Relaxed structures from a DFT study of CH2CH2I adsorbed on Ir(111) precovered with 1.9 (MeCp) per nm²

They can include metastable forms and reference structures, such as a clean host or a free molecule. Learned potentials proposed many of the starting structures, and made any amorphous part.

A slab (C20H25IIr150), relaxed in rev-vdW-DF2 with the first 100 atoms held:
196
Lattice="13.643 0 0 -6.8215 11.8152 0 0 0 27.5" pbc="T T F"
Ir 1.364 0.788 6
Ir 4.093 0.788 6
Ir 6.821 0.788 6
Ir 9.55 0.788 6
Ir 12.279 0.788 6
Ir 0 3.151 6
Ir 2.729 3.151 6
Ir 5.457 3.151 6
Ir 8.186 3.151 6
Ir 10.914 3.151 6
Ir -1.364 5.514 6
Ir 1.364 5.514 6
Ir 4.093 5.514 6
Ir 6.822 5.514 6
Ir 9.55 5.514 6
Ir -2.729 7.877 6
Ir 0 7.877 6
Ir 2.729 7.877 6
Ir 5.457 7.877 6
Ir 8.186 7.877 6
Ir -4.093 10.24 6
Ir -1.364 10.24 6
Ir 1.364 10.24 6
Ir 4.093 10.24 6
Ir 6.822 10.24 6
Ir 0 0 8.228
Ir 2.729 0 8.228
Ir 5.457 0 8.228
Ir 8.186 0 8.228
Ir 10.914 0 8.228
Ir -1.364 2.363 8.228
Ir 1.364 2.363 8.228
Ir 4.093 2.363 8.228
Ir 6.822 2.363 8.228
Ir 9.55 2.363 8.228
Ir -2.729 4.726 8.228
Ir 0 4.726 8.228
Ir 2.729 4.726 8.228
Ir 5.457 4.726 8.228
Ir 8.186 4.726 8.228
Ir -4.093 7.089 8.228
Ir -1.364 7.089 8.228
Ir 1.364 7.089 8.228
Ir 4.093 7.089 8.228
Ir 6.821 7.089 8.228
Ir -5.457 9.452 8.228
Ir -2.729 9.452 8.228
Ir 0 9.452 8.228
Ir 2.729 9.452 8.228
Ir 5.457 9.452 8.228
Ir 0 1.575 10.456
Ir 2.729 1.575 10.456
Ir 5.457 1.575 10.456
Ir 8.186 1.575 10.456
Ir 10.914 1.575 10.456
Ir -1.364 3.938 10.456
Ir 1.364 3.938 10.456
Ir 4.093 3.938 10.456
Ir 6.822 3.938 10.456
Ir 9.55 3.938 10.456
Ir -2.729 6.301 10.456
Ir 0 6.301 10.456
Ir 2.729 6.301 10.456
Ir 5.457 6.301 10.456
Ir 8.186 6.301 10.456
Ir -4.093 8.665 10.456
Ir -1.364 8.665 10.456
Ir 1.364 8.665 10.456
Ir 4.093 8.665 10.456
Ir 6.821 8.665 10.456
Ir -5.457 11.027 10.456
Ir -2.729 11.027 10.456
Ir 0 11.027 10.456
Ir 2.729 11.027 10.456
Ir 5.457 11.027 10.456
Ir 1.364 0.788 12.684
Ir 4.093 0.788 12.684
Ir 6.821 0.788 12.684
Ir 9.55 0.788 12.684
Ir 12.279 0.788 12.684
Ir 0 3.151 12.684
Ir 2.729 3.151 12.684
Ir 5.457 3.151 12.684
Ir 8.186 3.151 12.684
Ir 10.914 3.151 12.684
Ir -1.364 5.514 12.684
Ir 1.364 5.514 12.684
Ir 4.093 5.514 12.684
Ir 6.822 5.514 12.684
Ir 9.55 5.514 12.684
Ir -2.729 7.877 12.684
Ir 0 7.877 12.684
Ir 2.729 7.877 12.684
Ir 5.457 7.877 12.684
Ir 8.186 7.877 12.684
Ir -4.093 10.24 12.684
Ir -1.364 10.24 12.684
Ir 1.364 10.24 12.684
Ir 4.093 10.24 12.684
Ir 6.822 10.24 12.684
Ir 0.005 0.003 14.929
Ir 5.457 0 14.896
Ir 10.913 0.003 14.926
Ir 9.572 2.348 14.903
Ir 1.356 2.353 14.894
Ir 4.094 2.369 14.899
Ir 6.827 2.379 14.906
Ir 12.274 2.361 14.91
Ir -2.713 4.713 14.907
Ir -0.013 4.718 14.907
Ir 2.729 4.728 14.908
Ir 5.461 4.718 14.926
Ir 8.179 4.724 14.906
Ir -4.093 7.104 14.91
Ir -1.363 7.089 14.876
Ir 1.37 7.107 14.901
Ir 4.097 7.111 14.906
Ir 6.821 7.098 14.891
Ir -2.75 9.445 14.907
Ir 0.015 9.442 14.91
Ir 2.732 9.45 14.911
Ir 5.453 9.444 14.927
Ir -5.459 9.454 14.912
Ir -4.116 11.801 14.904
Ir 1.379 11.809 14.895
Ir 9.531 3.946 17.032
Ir 1.376 3.956 17.047
Ir 2.723 6.287 17.038
Ir 8.192 6.274 17.049
Ir -0.031 11.047 17.048
Ir 5.457 11.027 17.03
Ir -2.698 11.053 17.045
Ir 0.02 1.593 17.131
Ir 2.731 1.577 17.062
Ir 5.466 1.554 17.068
Ir 8.17 1.568 17.056
Ir 4.082 3.936 17.133
Ir -2.714 6.317 17.058
Ir -0.02 6.313 17.063
Ir 5.474 6.303 17.063
Ir -1.365 8.645 17.058
Ir 6.821 8.639 17.133
Ir 2.705 11.039 17.135
Ir 6.84 3.936 17.234
Ir 10.893 1.586 17.287
Ir -1.364 3.993 17.307
Ir -4.054 8.637 17.31
Ir 4.091 8.642 17.29
Ir 1.313 8.65 17.306
Ir -5.444 11.04 17.278
C -0.467 1.871 19.183
C 7.307 8.922 19.184
C 2.704 10.481 19.185
C 11.787 1.315 19.266
C 10.836 2.395 19.321
C -0.649 3.349 19.279
C 3.418 8.194 19.325
C 8.683 8.348 19.284
C 1.513 9.585 19.281
C 3.88 9.556 19.269
C 7.512 10.405 19.26
C -4.723 10.695 19.317
C -2.048 3.688 19.368
C 7.005 3.894 19.358
C 1.92 8.205 19.371
C -3.975 9.399 19.369
H 7.979 4.368 19.59
H 11.591 0.332 19.694
H 7.067 2.842 19.684
H 0.138 3.991 19.685
H 8.851 7.349 19.696
H 0.564 9.947 19.684
H 4.829 9.879 19.696
H 6.753 11.064 19.681
H 0.303 1.427 19.828
H 9.847 2.314 19.779
I 3.948 3.828 19.793
H 10.079 5.164 19.84
H 3.978 7.376 19.785
H 6.54 8.479 19.833
H 2.702 11.371 19.829
H -4.299 11.597 19.765
H 5.874 5.692 19.881
H 1.445 6.149 19.859
H -1.974 10.057 19.863
H -2.243 8.304 20.047
H -1.891 5.713 20.091
H 0.093 7.293 20.063
C 5.985 4.635 20.17
C -2.564 4.848 20.175
C 1.179 7.17 20.173
C -2.706 9.293 20.169
H 11.01 4.555 21.24
H 1.44 7.279 21.243
H -2.936 9.444 21.241
H 6.097 4.525 21.26

A slab (C20H25IIr150), relaxed in rev-vdW-DF2 with the first 100 atoms held:
196
Lattice="13.643 0 0 -6.8215 11.8152 0 0 0 27.5" pbc="T T F"
Ir 1.364 0.788 6
Ir 4.093 0.788 6
Ir 6.821 0.788 6
Ir 9.55 0.788 6
Ir 12.279 0.788 6
Ir 0 3.151 6
Ir 2.729 3.151 6
Ir 5.457 3.151 6
Ir 8.186 3.151 6
Ir 10.914 3.151 6
Ir -1.364 5.514 6
Ir 1.364 5.514 6
Ir 4.093 5.514 6
Ir 6.822 5.514 6
Ir 9.55 5.514 6
Ir -2.729 7.877 6
Ir 0 7.877 6
Ir 2.729 7.877 6
Ir 5.457 7.877 6
Ir 8.186 7.877 6
Ir -4.093 10.24 6
Ir -1.364 10.24 6
Ir 1.364 10.24 6
Ir 4.093 10.24 6
Ir 6.822 10.24 6
Ir 0 0 8.228
Ir 2.729 0 8.228
Ir 5.457 0 8.228
Ir 8.186 0 8.228
Ir 10.914 0 8.228
Ir -1.364 2.363 8.228
Ir 1.364 2.363 8.228
Ir 4.093 2.363 8.228
Ir 6.822 2.363 8.228
Ir 9.55 2.363 8.228
Ir -2.729 4.726 8.228
Ir 0 4.726 8.228
Ir 2.729 4.726 8.228
Ir 5.457 4.726 8.228
Ir 8.186 4.726 8.228
Ir -4.093 7.089 8.228
Ir -1.364 7.089 8.228
Ir 1.364 7.089 8.228
Ir 4.093 7.089 8.228
Ir 6.821 7.089 8.228
Ir -5.457 9.452 8.228
Ir -2.729 9.452 8.228
Ir 0 9.452 8.228
Ir 2.729 9.452 8.228
Ir 5.457 9.452 8.228
Ir 0 1.575 10.456
Ir 2.729 1.575 10.456
Ir 5.457 1.575 10.456
Ir 8.186 1.575 10.456
Ir 10.914 1.575 10.456
Ir -1.364 3.938 10.456
Ir 1.364 3.938 10.456
Ir 4.093 3.938 10.456
Ir 6.822 3.938 10.456
Ir 9.55 3.938 10.456
Ir -2.729 6.301 10.456
Ir 0 6.301 10.456
Ir 2.729 6.301 10.456
Ir 5.457 6.301 10.456
Ir 8.186 6.301 10.456
Ir -4.093 8.665 10.456
Ir -1.364 8.665 10.456
Ir 1.364 8.665 10.456
Ir 4.093 8.665 10.456
Ir 6.821 8.665 10.456
Ir -5.457 11.027 10.456
Ir -2.729 11.027 10.456
Ir 0 11.027 10.456
Ir 2.729 11.027 10.456
Ir 5.457 11.027 10.456
Ir 1.364 0.788 12.684
Ir 4.093 0.788 12.684
Ir 6.821 0.788 12.684
Ir 9.55 0.788 12.684
Ir 12.279 0.788 12.684
Ir 0 3.151 12.684
Ir 2.729 3.151 12.684
Ir 5.457 3.151 12.684
Ir 8.186 3.151 12.684
Ir 10.914 3.151 12.684
Ir -1.364 5.514 12.684
Ir 1.364 5.514 12.684
Ir 4.093 5.514 12.684
Ir 6.822 5.514 12.684
Ir 9.55 5.514 12.684
Ir -2.729 7.877 12.684
Ir 0 7.877 12.684
Ir 2.729 7.877 12.684
Ir 5.457 7.877 12.684
Ir 8.186 7.877 12.684
Ir -4.093 10.24 12.684
Ir -1.364 10.24 12.684
Ir 1.364 10.24 12.684
Ir 4.093 10.24 12.684
Ir 6.822 10.24 12.684
Ir 0 0.017 14.923
Ir -1.363 2.363 14.91
Ir 1.346 2.351 14.904
Ir 4.098 2.37 14.904
Ir 6.826 2.371 14.912
Ir 9.557 2.357 14.895
Ir -2.715 4.727 14.911
Ir -0.016 4.718 14.901
Ir 2.727 4.727 14.905
Ir 5.463 4.712 14.92
Ir 8.181 4.72 14.904
Ir -4.098 7.104 14.91
Ir -1.365 7.097 14.889
Ir 1.367 7.098 14.888
Ir 4.101 7.103 14.904
Ir 6.826 7.092 14.876
Ir -5.442 9.448 14.906
Ir 5.434 9.449 14.912
Ir -2.731 9.457 14.908
Ir -0.003 9.456 14.912
Ir 2.732 9.456 14.909
Ir -4.073 11.805 14.906
Ir -1.376 11.81 14.918
Ir 1.385 11.806 14.921
Ir 4.082 11.81 14.921
Ir 1.382 3.953 17.041
Ir 9.532 3.953 17.041
Ir -2.735 6.294 17.045
Ir -0.001 6.315 17.05
Ir 2.721 6.285 17.037
Ir -5.476 11.036 17.045
Ir 5.488 11.014 17.04
Ir 0.001 11.069 17.041
Ir 2.734 1.575 17.055
Ir 5.455 1.579 17.075
Ir 8.188 1.586 17.067
Ir 10.893 1.594 17.132
Ir 4.089 3.938 17.138
Ir 5.485 6.311 17.06
Ir 8.166 6.302 17.069
Ir -1.357 8.647 17.123
Ir 1.347 8.642 17.12
Ir 6.822 8.639 17.057
Ir 6.846 3.937 17.242
Ir 0.016 1.574 17.306
Ir -1.369 3.995 17.282
Ir -4.123 8.65 17.282
Ir 4.119 8.628 17.295
Ir 2.72 11.039 17.311
Ir -2.725 11.057 17.317
C 11.359 1.932 19.181
C -1.831 8.894 19.176
C 1.794 8.879 19.174
C 12.739 1.354 19.285
C 0.058 2.425 19.327
C 11.559 3.407 19.261
C -3.214 8.328 19.26
C 3.157 8.277 19.261
C -4.17 9.4 19.324
C -2.02 10.374 19.282
C 2.019 10.355 19.28
C 3.433 10.613 19.336
C -0.682 3.727 19.352
C 7.02 3.883 19.363
C 4.161 9.306 19.367
C -3.422 10.698 19.375
H 8.026 4.289 19.588
H -3.4 7.325 19.648
H 3.306 7.266 19.649
H 12.918 0.369 19.719
H 7.013 2.829 19.686
H 10.781 4.062 19.661
H -1.245 11.018 19.705
H 1.268 11.023 19.705
H 10.57 1.53 19.829
H 1.04 2.342 19.798
I 3.967 4.043 19.807
H 0.85 5.196 19.818
H -1.067 8.433 19.814
H 1.015 8.432 19.805
H -5.156 9.309 19.784
H 3.864 11.479 19.834
H 1.827 0.256 19.92
H 6.025 5.755 19.893
H 6.186 9.885 19.871
H -0.822 5.764 20.044
H 3.472 0.919 20.095
C -0.157 4.894 20.145
H 5.845 8.155 20.079
C 2.86 0.013 20.206
C 6.059 4.694 20.177
C 5.416 9.162 20.185
H -0.105 4.615 21.215
H 6.16 4.57 21.267
H 5.186 9.338 21.253
H -3.959 11.532 21.272

A slab (C20H25IIr150), relaxed in rev-vdW-DF2 with the first 100 atoms held:
196
Lattice="13.643 0 0 -6.8215 11.8152 0 0 0 27.5" pbc="T T F"
Ir 1.364 0.788 6
Ir 4.093 0.788 6
Ir 6.821 0.788 6
Ir 9.55 0.788 6
Ir 12.279 0.788 6
Ir 0 3.151 6
Ir 2.729 3.151 6
Ir 5.457 3.151 6
Ir 8.186 3.151 6
Ir 10.914 3.151 6
Ir -1.364 5.514 6
Ir 1.364 5.514 6
Ir 4.093 5.514 6
Ir 6.822 5.514 6
Ir 9.55 5.514 6
Ir -2.729 7.877 6
Ir 0 7.877 6
Ir 2.729 7.877 6
Ir 5.457 7.877 6
Ir 8.186 7.877 6
Ir -4.093 10.24 6
Ir -1.364 10.24 6
Ir 1.364 10.24 6
Ir 4.093 10.24 6
Ir 6.822 10.24 6
Ir 0 0 8.228
Ir 2.729 0 8.228
Ir 5.457 0 8.228
Ir 8.186 0 8.228
Ir 10.914 0 8.228
Ir -1.364 2.363 8.228
Ir 1.364 2.363 8.228
Ir 4.093 2.363 8.228
Ir 6.822 2.363 8.228
Ir 9.55 2.363 8.228
Ir -2.729 4.726 8.228
Ir 0 4.726 8.228
Ir 2.729 4.726 8.228
Ir 5.457 4.726 8.228
Ir 8.186 4.726 8.228
Ir -4.093 7.089 8.228
Ir -1.364 7.089 8.228
Ir 1.364 7.089 8.228
Ir 4.093 7.089 8.228
Ir 6.821 7.089 8.228
Ir -5.457 9.452 8.228
Ir -2.729 9.452 8.228
Ir 0 9.452 8.228
Ir 2.729 9.452 8.228
Ir 5.457 9.452 8.228
Ir 0 1.575 10.456
Ir 2.729 1.575 10.456
Ir 5.457 1.575 10.456
Ir 8.186 1.575 10.456
Ir 10.914 1.575 10.456
Ir -1.364 3.938 10.456
Ir 1.364 3.938 10.456
Ir 4.093 3.938 10.456
Ir 6.822 3.938 10.456
Ir 9.55 3.938 10.456
Ir -2.729 6.301 10.456
Ir 0 6.301 10.456
Ir 2.729 6.301 10.456
Ir 5.457 6.301 10.456
Ir 8.186 6.301 10.456
Ir -4.093 8.665 10.456
Ir -1.364 8.665 10.456
Ir 1.364 8.665 10.456
Ir 4.093 8.665 10.456
Ir 6.821 8.665 10.456
Ir -5.457 11.027 10.456
Ir -2.729 11.027 10.456
Ir 0 11.027 10.456
Ir 2.729 11.027 10.456
Ir 5.457 11.027 10.456
Ir 1.364 0.788 12.684
Ir 4.093 0.788 12.684
Ir 6.821 0.788 12.684
Ir 9.55 0.788 12.684
Ir 12.279 0.788 12.684
Ir 0 3.151 12.684
Ir 2.729 3.151 12.684
Ir 5.457 3.151 12.684
Ir 8.186 3.151 12.684
Ir 10.914 3.151 12.684
Ir -1.364 5.514 12.684
Ir 1.364 5.514 12.684
Ir 4.093 5.514 12.684
Ir 6.822 5.514 12.684
Ir 9.55 5.514 12.684
Ir -2.729 7.877 12.684
Ir 0 7.877 12.684
Ir 2.729 7.877 12.684
Ir 5.457 7.877 12.684
Ir 8.186 7.877 12.684
Ir -4.093 10.24 12.684
Ir -1.364 10.24 12.684
Ir 1.364 10.24 12.684
Ir 4.093 10.24 12.684
Ir 6.822 10.24 12.684
Ir 2.725 0.022 14.915
Ir 5.46 0.014 14.894
Ir 8.185 0.023 14.899
Ir 10.91 0.014 14.899
Ir 12.258 2.35 14.914
Ir 1.375 2.36 14.898
Ir 4.09 2.369 14.914
Ir 6.816 2.356 14.929
Ir 9.546 2.361 14.916
Ir 0.002 4.725 14.901
Ir 2.751 4.716 14.902
Ir 5.458 4.73 14.924
Ir 8.194 4.729 14.928
Ir 10.905 4.722 14.898
Ir -1.36 7.098 14.934
Ir 1.358 7.08 14.899
Ir 4.109 7.079 14.892
Ir 6.83 7.089 14.916
Ir 9.538 7.077 14.9
Ir -2.728 9.446 14.902
Ir -0.015 9.448 14.901
Ir 5.481 9.443 14.915
Ir 8.18 9.445 14.899
Ir 2.728 9.459 14.893
Ir -6.82 11.813 14.875
Ir -1.346 3.942 17.044
Ir 1.341 3.941 17.037
Ir 6.823 3.938 17.029
Ir -4.07 8.68 17.039
Ir 4.062 8.678 17.043
Ir -2.73 11.006 17.038
Ir 2.728 10.991 17.04
Ir -0.003 1.552 17.061
Ir -2.729 6.297 17.066
Ir 0.009 6.301 17.14
Ir 2.739 6.326 17.052
Ir 1.38 8.683 17.059
Ir -5.482 11.037 17.067
Ir -0.011 11.017 17.058
Ir 5.475 11.041 17.061
Ir 5.434 1.537 17.16
Ir 9.585 3.943 17.165
Ir 5.437 6.33 17.157
Ir -1.368 8.689 17.237
Ir 2.685 1.547 17.308
Ir 8.164 1.564 17.251
Ir 10.955 1.557 17.312
Ir 4.09 3.962 17.257
Ir 8.206 6.298 17.265
Ir 6.805 8.712 17.31
C 4.877 1.842 19.206
C 9.583 3.296 19.208
C 5.978 6.634 19.203
C 8.741 1.044 19.283
C 10.225 0.989 19.306
C 3.46 1.333 19.334
C 10.741 2.336 19.338
C 8.361 2.432 19.254
C 2.565 2.465 19.307
C 4.755 3.333 19.256
C 3.368 3.715 19.289
C 7.349 6.033 19.259
C 8.338 7.078 19.298
C 6.197 8.12 19.333
C 7.616 8.378 19.322
C -1.396 8.826 19.363
H -1.477 9.908 19.581
H 10.757 0.14 19.741
H 8.132 0.244 19.707
H 1.564 2.436 19.744
H 7.417 2.792 19.665
H 5.549 3.961 19.662
H 2.996 4.643 19.726
H 7.524 5.041 19.676
H 9.332 6.964 19.734
H -2.313 8.344 19.74
H 4.184 8.827 19.725
H -3.131 11.029 19.744
H -1.248 3.654 19.779
I 0.16 6.213 19.802
H 0.748 8.821 19.817
H 8.063 9.27 19.764
H 5.616 1.374 19.873
H 9.611 4.167 19.881
H 5.212 6.207 19.868
H 5.466 10.028 20.035
C 3.15 0.094 20.125
H -0.915 1.926 20.067
C 11.957 2.708 20.134
C -0.2 8.364 20.143
C 5.215 8.959 20.102
H -4.747 11.681 20.086
H 3.446 0.249 21.18
H 11.672 2.843 21.195
H -0.32 8.425 21.237
H 5.232 8.652 21.165

A slab (C20H25IIr150), relaxed in rev-vdW-DF2 with the first 100 atoms held:
196
Lattice="13.643 0 0 -6.8215 11.8152 0 0 0 27.5" pbc="T T F"
Ir 1.364 0.788 6
Ir 4.093 0.788 6
Ir 6.821 0.788 6
Ir 9.55 0.788 6
Ir 12.279 0.788 6
Ir 0 3.151 6
Ir 2.729 3.151 6
Ir 5.457 3.151 6
Ir 8.186 3.151 6
Ir 10.914 3.151 6
Ir -1.364 5.514 6
Ir 1.364 5.514 6
Ir 4.093 5.514 6
Ir 6.822 5.514 6
Ir 9.55 5.514 6
Ir -2.729 7.877 6
Ir 0 7.877 6
Ir 2.729 7.877 6
Ir 5.457 7.877 6
Ir 8.186 7.877 6
Ir -4.093 10.24 6
Ir -1.364 10.24 6
Ir 1.364 10.24 6
Ir 4.093 10.24 6
Ir 6.822 10.24 6
Ir 0 0 8.228
Ir 2.729 0 8.228
Ir 5.457 0 8.228
Ir 8.186 0 8.228
Ir 10.914 0 8.228
Ir -1.364 2.363 8.228
Ir 1.364 2.363 8.228
Ir 4.093 2.363 8.228
Ir 6.822 2.363 8.228
Ir 9.55 2.363 8.228
Ir -2.729 4.726 8.228
Ir 0 4.726 8.228
Ir 2.729 4.726 8.228
Ir 5.457 4.726 8.228
Ir 8.186 4.726 8.228
Ir -4.093 7.089 8.228
Ir -1.364 7.089 8.228
Ir 1.364 7.089 8.228
Ir 4.093 7.089 8.228
Ir 6.821 7.089 8.228
Ir -5.457 9.452 8.228
Ir -2.729 9.452 8.228
Ir 0 9.452 8.228
Ir 2.729 9.452 8.228
Ir 5.457 9.452 8.228
Ir 0 1.575 10.456
Ir 2.729 1.575 10.456
Ir 5.457 1.575 10.456
Ir 8.186 1.575 10.456
Ir 10.914 1.575 10.456
Ir -1.364 3.938 10.456
Ir 1.364 3.938 10.456
Ir 4.093 3.938 10.456
Ir 6.822 3.938 10.456
Ir 9.55 3.938 10.456
Ir -2.729 6.301 10.456
Ir 0 6.301 10.456
Ir 2.729 6.301 10.456
Ir 5.457 6.301 10.456
Ir 8.186 6.301 10.456
Ir -4.093 8.665 10.456
Ir -1.364 8.665 10.456
Ir 1.364 8.665 10.456
Ir 4.093 8.665 10.456
Ir 6.821 8.665 10.456
Ir -5.457 11.027 10.456
Ir -2.729 11.027 10.456
Ir 0 11.027 10.456
Ir 2.729 11.027 10.456
Ir 5.457 11.027 10.456
Ir 1.364 0.788 12.684
Ir 4.093 0.788 12.684
Ir 6.821 0.788 12.684
Ir 9.55 0.788 12.684
Ir 12.279 0.788 12.684
Ir 0 3.151 12.684
Ir 2.729 3.151 12.684
Ir 5.457 3.151 12.684
Ir 8.186 3.151 12.684
Ir 10.914 3.151 12.684
Ir -1.364 5.514 12.684
Ir 1.364 5.514 12.684
Ir 4.093 5.514 12.684
Ir 6.822 5.514 12.684
Ir 9.55 5.514 12.684
Ir -2.729 7.877 12.684
Ir 0 7.877 12.684
Ir 2.729 7.877 12.684
Ir 5.457 7.877 12.684
Ir 8.186 7.877 12.684
Ir -4.093 10.24 12.684
Ir -1.364 10.24 12.684
Ir 1.364 10.24 12.684
Ir 4.093 10.24 12.684
Ir 6.822 10.24 12.684
Ir -0.001 0.01 14.896
Ir 2.735 0.018 14.917
Ir 8.177 0.001 14.926
Ir 10.917 0.024 14.917
Ir 1.366 2.365 14.912
Ir 4.08 2.353 14.903
Ir 6.828 2.357 14.894
Ir 9.553 2.365 14.91
Ir 12.267 2.355 14.924
Ir 0.011 4.722 14.919
Ir 2.713 4.714 14.899
Ir 5.456 4.734 14.906
Ir 8.199 4.724 14.899
Ir 10.901 4.707 14.91
Ir -4.09 7.087 14.881
Ir -1.366 7.1 14.908
Ir 1.365 7.098 14.895
Ir 4.105 7.081 14.904
Ir 6.807 7.095 14.927
Ir -2.713 9.446 14.904
Ir 0 9.453 14.907
Ir 2.719 9.453 14.902
Ir 5.46 9.455 14.903
Ir 8.182 9.455 14.904
Ir -1.346 11.805 14.902
Ir 5.467 1.579 17.048
Ir -1.363 3.97 17.038
Ir 4.117 3.951 17.037
Ir 6.797 3.953 17.038
Ir -2.74 11.029 17.043
Ir 2.766 11.006 17.043
Ir 0.006 1.548 17.131
Ir 8.158 1.582 17.123
Ir -2.754 6.316 17.065
Ir 0 6.283 17.051
Ir 2.729 6.312 17.057
Ir 8.197 6.313 17.06
Ir -4.094 8.646 17.058
Ir 1.39 8.64 17.149
Ir 4.081 8.662 17.058
Ir 6.822 8.679 17.142
Ir -5.441 11.012 17.051
Ir 5.45 11.033 17.07
Ir 5.442 6.294 17.234
Ir 2.774 1.557 17.305
Ir 10.922 1.574 17.315
Ir 1.362 3.964 17.283
Ir 9.529 3.984 17.292
Ir -1.391 8.636 17.276
Ir 0 11.032 17.273
C 0.522 1.812 19.181
C 8.592 1.843 19.178
C 0.89 8.884 19.206
C 1.91 1.275 19.28
C 9.991 1.316 19.285
C 10.908 2.421 19.338
C 0.684 3.3 19.267
C 8.739 3.326 19.259
C 2.085 3.63 19.314
C -0.51 8.335 19.256
C -1.467 9.409 19.314
C 0.694 10.372 19.251
C -0.707 10.691 19.31
C 2.865 2.352 19.364
C 10.128 3.698 19.366
C 5.361 6.176 19.362
H 7.93 3.953 19.644
H 5.313 5.095 19.595
H 2.103 0.285 19.702
H 10.213 0.337 19.715
H -0.093 3.945 19.68
H 4.413 6.622 19.703
H -0.696 7.339 19.665
H 1.474 11.007 19.674
H -0.218 1.326 19.829
H 7.818 1.389 19.81
H 11.875 2.372 19.833
H 4.926 2.91 19.788
H 2.481 4.538 19.774
I 6.794 8.884 19.794
H -2.46 9.329 19.758
H -1.106 11.593 19.773
H -2.03 5.198 19.862
H 7.488 6.31 19.872
H 9.935 5.727 20.084
H 1.972 7.213 20.056
H 2.88 8.743 20.055
H 4.494 1.239 20.22
C 4.122 2.272 20.184
C 10.613 4.867 20.183
C 6.509 6.715 20.166
C 1.881 8.302 20.195
H 3.902 2.592 21.22
H 10.666 4.578 21.249
H 1.552 8.496 21.235
H 6.364 6.665 21.257
